The 36 Ga atoms in amorphous oxide of In and Ga in the atomic ratio 1:1 (non-defective cell, melt-quench realization 5) was studied in DFT-r2SCAN (remark: not checked against measurements; a learned potential made the glass), where its mean initial-state ΔEB(Ga 1s) for the 23 sites with Ga–O coordination number 4 (zero at the mean of all Ga sites) equals 0.00 eV and its mean initial-state ΔEB(Ga 1s) for the 11 sites with Ga–O coordination number 5 (zero at the mean of all Ga sites) equals 0.04 eV.